Computed values

BaAg2Br8 in I422 by HSE (remark: doubtful: the run may have ended in a false, metastable or unconverged electronic or spin state) -> theoretical Eg 0.17 eV
GeP8Si5 in R-3m, rhombohedral by optB86b-vdW -> DOS within ~0.4 eV of EF 0.378 states/eV per atom